near-interface N-Si2 dangling bond in the Si3N4/Si(001) system, 0.1 Å into the Si from interface 2, total charge 0, reaction: N• + H2 → N-H + H | DFT (r2SCAN) (remark: one path at one site in one model; the released atom ends up bonded, not free; only H's modes are counted, with one too many at the saddle; not checked against measurements) | ZPE(TS) − ZPE(initial state), H isotope: -0.005 eV | ZPE correction to the forward barrier (D): -0.004 eV | zero-point shift of the backward barrier, protium: -0.128 eV | ZPE correction to the reverse activation energy (D): -0.091 eV | reaction-energy shift from zero-point motion for ¹H: 0.123 eV | ΔZPE of reaction for D: 0.087 eV
silicon dangling bond with back bonds to two oxygen atoms and one silicon atom near the interface of SiO2 with Si0.75Ge0.25(110) strained to match the silicon lattice, 1.4 Å into the amorphous SiO2 from interface 1, total charge 0, reaction: Si• + H2O → Si-OH + H | DFT (r2SCAN) (remark: one path at one site in one model; the released atom ends up bonded, not free; an end point may not be fully relaxed; more than one step, with one saddle converged; the path dips below its start; only H's modes are counted; not checked against measurements) | ZPE(TS) − ZPE(initial state), H isotope: -0.227 eV | ZPE correction to the forward barrier (D): -0.160 eV | zero-point shift of the backward barrier, protium: -0.054 eV | ZPE correction to the reverse activation energy (D): -0.038 eV | reaction-energy shift from zero-point motion for ¹H: -0.172 eV | ΔZPE of reaction for D: -0.122 eV
a Ge dangling bond (backed by two Ge and one O) near the interface of GeO2 on Ge(001), 0.9 Å into the Ge from interface 1, total charge +1, reaction: Ge-H → bare Ge + H in a nearby bond | DFT (r2SCAN) (remark: one path at one site in one model; more than one step, with one saddle converged; a carrier stays in the bands, so the reacting atoms have another charge; only H's modes are counted; not checked against measurements) | ZPE(TS) − ZPE(initial state), H isotope: -0.069 eV | ZPE correction to the forward barrier (D): -0.049 eV | zero-point shift of the backward barrier, protium: -0.040 eV | ZPE correction to the reverse activation energy (D): -0.028 eV | reaction-energy shift from zero-point motion for ¹H: -0.029 eV | ΔZPE of reaction for D: -0.020 eV
vacant O site near the boundary between non-crystalline Al2O3 and non-crystalline InGaZnO4, 0.4 Å into the amorphous Al2O3 from interface 2, total charge +1, reaction: H in the O vacancy → the vacancy + H on a nearby anion | DFT (r2SCAN) (remark: one path at one site in one model; the products have a lower arrangement; only H's modes are counted; not checked against measurements) | ZPE(TS) − ZPE(initial state), H isotope: -0.077 eV | ZPE correction to the forward barrier (D): -0.055 eV | zero-point shift of the backward barrier, protium: -0.168 eV | ZPE correction to the reverse activation energy (D): -0.119 eV | reaction-energy shift from zero-point motion for ¹H: 0.091 eV | ΔZPE of reaction for D: 0.064 eV